Calculated properties

- gaseous Bi(SiMe3)Cl2: PBE0-D3(BJ) Bi-Si bond length (central atom to ligand) 2.694 Å, Bi-Cl bond length (central atom to ligand) 2.458 Å, IAO atomic charge at the Bi centre 0.70 e, QTAIM charge on the central Bi 0.90 e